First-principles data

r²SCAN on HSE06 geometries gives a pair made of a substitutional Bi dopant and a substitutional S dopant in germanium (at the measured lattice, charge 0, spin 1/2, about Cs symmetry, nucleus: Ge with 4 Ge at 2.45 Å, 6.22 Å from the atom with the most spin) (remark: this charge is never the stable one; sensitive to the k-mesh; the isotropic part lacks core polarization) a ⁷³Ge Fermi contact hyperfine interaction of -8.72 MHz and a uniaxial part (A∥ − A_iso)/2 of the Ge-73 hyperfine tensor of -0.32 MHz.
hybrid DFT (HSE06) gives a pair made of Al replacing Ge and a H interstitial in quartz-type germanium dioxide (charge +1, spin 1/2, about C1 symmetry, nucleus: Ge with 4 O at 1.73 to 1.74 Å, 3.56 Å from the atom with the most spin) (remark: HSE06, which gave the structure, may spread the hole too far; the isotropic part lacks core polarization) a ⁷³Ge Fermi contact hyperfine interaction of 1.04 MHz and a uniaxial part (A∥ − A_iso)/2 of the Ge-73 hyperfine tensor of -0.05 MHz.
PBEsol on HSE06 geometries gives Re on Si's site in zinc-blende SiGe in F-43m (an ordered alloy, charge +1, spin 1, about Td symmetry, nucleus: Ge with 3 Si at 2.41 Å and 1 Re at 2.46 Å, 2.46 Å from the atom with the most spin, mean of 4 alike) (remark: another electronic state than HSE06's; not a gapped ground state in this method; the isotropic part lacks core polarization) a ⁷³Ge Fermi contact hyperfine interaction of 5.12 MHz and a uniaxial part (A∥ − A_iso)/2 of the Ge-73 hyperfine tensor of 0.32 MHz.